Computed values

A Zn atom (with a share of the trapped electrons; neighbours O at 1.94, 1.96 and 2.09 Å; nearest metal In at 2.66 Å; 1.96 Å from the defect) at an O vacancy (charge 0; the missing O was bonded to 1 In, 2 Ga and 1 Zn; nearest metals In at 1.6 Å, Zn at 2.0 Å, Ga at 2.3 Å, Ga at 2.5 Å and Ga at 2.8 Å) in amorphous InGaZnO4 was studied in r2SCAN (remark: a learned potential made the glass), where its gain of s electrons in the atom's sphere (relative to the same atom without the defect) equals 0.06.